Calculated properties

Task: estimate the PET-OMat-S (machine-learned potential) result for tetragonal CdHfZn (I4mm).
Answer: single-crystal elastic constant C44 57.39 GPa, Hill-averaged Poisson ratio 0.298, polycrystalline longitudinal sound velocity 3.686 km s⁻¹, shear sound speed (polycrystalline) 1.976 km s⁻¹ and θD from elastic constants 245.4 K

Q: What does r2SCAN give for cubic Mn2FeAl (F-43m)?
A: The lattice constant a is 5.980 Å, the mass per unit volume is 5.985 g/cm^3 and the ⟨dNN⟩ is 2.589 Å.

Task: estimate the PBEsol result for monoclinic Rb2PdSeS (C2/m) (remark: doubtful).
Answer: hole effective mass (harmonic mean over directions) 1.476 m_0

Q: What does r2SCAN give for monoclinic V2CGe (C2/m)?
A: The mass per unit volume is 6.439 g/cm^3, the ⟨dNN⟩ is 2.160 Å, the lattice constant a is 5.072 Å, the unit cell dimension b is 2.989 Å, the c-axis lattice parameter is 6.499 Å and the β angle of the conventional unit cell is 102.4 degrees.
In the lab, V2CGe (P63/mmc) shows a density of 6.49 g/cm³ (theoretical density from lattice parameters).